formula, case, theory, remark, log10 of the desorption rate constant in s⁻¹ (200 °C), log10 of the desorption rate constant in s⁻¹ (300 °C), log10 of the desorption rate constant in s⁻¹ (400 °C)
adsorbed CH4 on Si-terminated NiSi2(111), -, detailed balance with unit sticking on optB88-vdW//rev-vdW-DF2, the same calculation in rev-vdW-DF2 missed its lab check on binding energies, 10.9, 11.0, 11.0
adsorbed CH3NCH2 on Al-terminated Al3Ti(110), -, detailed balance with unit sticking on rev-vdW-DF2, this method missed its lab check on binding energies, 4.2, 6.6, 8.2
Co(Me-amd)2 adsorbed on Co/Si-terminated CoSi(100), "Me-amd: N,N'-dimethylacetamidinate", detailed balance with unit sticking on optB88-vdW//rev-vdW-DF2, the same calculation in rev-vdW-DF2 missed its lab check on binding energies, -27.4, -18.5, -12.3
CH3NCH2 on Mo(110), -, detailed balance with unit sticking on rev-vdW-DF2, this method missed its lab check on binding energies, -10.3, -5.4, -2.0
CH3CH2CH3 adsorbed on Si-terminated C49-TiSi2(021) (axes a < c < b), -, detailed balance with unit sticking on rev-vdW-DF2, this method missed its lab check on binding energies, 12.4, 12.7, 12.9
adsorbed SiO on Al-terminated RuAl(100), -, detailed balance with unit sticking on RPBE//rev-vdW-DF2, the same calculation in rev-vdW-DF2 missed its lab check on binding energies, -4.9, -1.1, 1.5
adsorbed CH3CH2CH3 on Si-terminated CoSi2(111), -, detailed balance with unit sticking on rev-vdW-DF2, this method missed its lab check on binding energies, 12.5, 12.8, 13.1
cyclo-C(CH2CH3)CH2CH2CH2CH adsorbed on Ir(211), -, detailed balance with unit sticking on rev-vdW-DF2, this method missed its lab check on binding energies, -6.9, -2.5, 0.5
Al(CH3)2F on Rh(211), -, detailed balance with unit sticking on rev-vdW-DF2, "this method missed its lab check on binding energies; some starts fell apart, so it may be short-lived", -6.9, -2.7, 0.2
HF on Ru(0001), -, detailed balance with unit sticking on optB88-vdW//rev-vdW-DF2, the same calculation in rev-vdW-DF2 missed its lab check on binding energies, 11.7, 12.0, 12.2
(CH3)3CNH2 on Si-terminated tetragonal WSi2(112), -, detailed balance with unit sticking on r2SCAN+rVV10//rev-vdW-DF2, the same calculation in rev-vdW-DF2 missed its lab check on binding energies, 1.6, 4.3, 6.1
AlHI2 adsorbate on the Al/Ir-terminated IrAl(110) facet, -, detailed balance with unit sticking on rev-vdW-DF2, "this method missed its lab check on binding energies; a bond is so stretched that an adsorbate may be little more than its pieces; some starts fell apart, so it may be short-lived", -17.0, -11.1, -7.0
Al(CH3)Cl2 on W(110), -, detailed balance with unit sticking on RPBE//rev-vdW-DF2, "the same calculation in rev-vdW-DF2 missed its lab check on binding energies; some starts fell apart, so it may be short-lived", 3.6, 5.9, 7.5
cyclo-C(CH2CH3)(SiCl3)CHCHCHCH/NiSi(111) (Ni/Si termination), -, detailed balance with unit sticking on r2SCAN+rVV10//rev-vdW-DF2, the same calculation in rev-vdW-DF2 missed its lab check on binding energies, -1.7, 2.1, 4.7
adsorbed N2 on the Al-terminated γ-TiAl(110) surface, -, detailed balance with unit sticking on rev-vdW-DF2, this method missed its lab check on binding energies, 3.8, 6.0, 7.6
CpH adsorbed on Si-terminated tetragonal MoSi2(112), -, detailed balance with unit sticking on RPBE//rev-vdW-DF2, the same calculation in rev-vdW-DF2 missed its lab check on binding energies, 10.2, 11.6, 12.5
Al(N(CH3)2)2Cl adsorbed on Al-terminated θ-CuAl2(001), -, detailed balance with unit sticking on optB88-vdW//rev-vdW-DF2, the same calculation in rev-vdW-DF2 missed its lab check on binding energies, -10.0, -4.8, -1.2
adsorbed SiI4 on Si-terminated Mo3Si(110), -, detailed balance with unit sticking on optB88-vdW//rev-vdW-DF2, "the same calculation in rev-vdW-DF2 missed its lab check on binding energies; some starts fell apart, so it may be short-lived", -9.3, -4.8, -1.6
HN(CH3)2 adsorbed on Si-terminated NbSi2(10-12), -, detailed balance with unit sticking on r2SCAN+rVV10//rev-vdW-DF2, the same calculation in rev-vdW-DF2 missed its lab check on binding energies, 4.3, 6.4, 7.9
adsorbed HCHO on Si-terminated Mo5Si3(110), -, detailed balance with unit sticking on RPBE//rev-vdW-DF2, the same calculation in rev-vdW-DF2 missed its lab check on binding energies, 7.6, 9.3, 10.5
CH3C(CH2)NH2 on Cu(111), -, detailed balance with unit sticking on r2SCAN+rVV10//rev-vdW-DF2, the same calculation in rev-vdW-DF2 missed its lab check on binding energies, 5.7, 7.5, 8.8
HF on Co(0001), -, detailed balance with unit sticking on r2SCAN+rVV10//rev-vdW-DF2, the same calculation in rev-vdW-DF2 missed its lab check on binding energies, 11.5, 11.7, 11.9
AlFI2 adsorbed on Al/Ni-terminated NiAl(110), -, detailed balance with unit sticking on RPBE//rev-vdW-DF2, "the same calculation in rev-vdW-DF2 missed its lab check on binding energies; a bond is so stretched that an adsorbate may be little more than its pieces; some starts fell apart, so it may be short-lived", 7.1, 8.9, 10.1
TiF3 adsorbate on the N/Ti-terminated TiN(100) facet, -, detailed balance with unit sticking on optB88-vdW//rev-vdW-DF2, the same calculation in rev-vdW-DF2 missed its lab check on binding energies, -10.9, -5.9, -2.4